Q: What does HSE06 give for the Sn–H complex (Sn$_\text{Si}$–H$_\text{i}$) in alpha-quartz SiO$_2$ (most stable configuration of each charge state) (remark: the supercell may bias an open shell's anisotropy; not checked against measurements)?
A: The slope of the defect formation energy versus biaxial strain in the (001) plane (tensile positive) for charge state 0 is -132 meV/%, the strain sensitivity of the defect formation energy under [100] uniaxial tensile stress, signed minimum over orientations (q = 0) is -78 meV/% and the maximum ∂E$_{form}$/∂ε over orientations, uniaxial tension along [100] with lateral relaxation, charge state 0 is -34 meV/%.